compound  symmetry  method  CIELAB lightness L*  color coordinate a*  b* (CIELAB color)  CIE 1976 a,b chroma
orthorhombic In4 Pt1 Sr1  Pmma, no. 51  DFT-r2SCAN  85  0.00  0.00  0.00
Heusler Co2HfSn  Fm-3m  DFT-r2SCAN  76  2  4  4
tetragonal Au5 Ca2 Si1  I4mm, no. 107  DFT-r2SCAN  84  0.00  0.00  1
HfMnAl2  Cmcm  DFT-r2SCAN  78  1  1  2
orthorhombic Al2 Cu3 Pd1  Fddd, no. 70  DFT-r2SCAN  78  12  3  12
monoclinic As2 Sb1  C2/m, no. 12  r2SCAN+rVV10  80  1  -2  3
tetragonal Ag1 Ni9 V2  P4/mmm, no. 123  DFT-r2SCAN  88  -2  1  2
orthorhombic Ga3 Nb2 Zn3  Pmmm, no. 47  DFT-r2SCAN  73  0.00  -2  2